DFT results

r2SCAN+rVV10 gives Ba₂CdUS₅ (Cmc2₁) a volume of 26.7 Å³/atom.